First-principles data

F2Rb6STe [Fm-3m] / r²SCAN (remark: doubtful: the cell and its end members may not have kept one structure) / mixing energy relative to Rb3TeF and Rb3SF in the Pm-3m structure 8.350 meV/atom